Ag2Ge4As3P3 (space group P1); DFT (LDA) (remark: doubtful: it includes the strain energy of another functional's geometry); energy of mixing ΔE_mix (reference states: AgGe₂P₃ and AgGe₂As₃, both in space group Cc) 13.42 meV atom⁻¹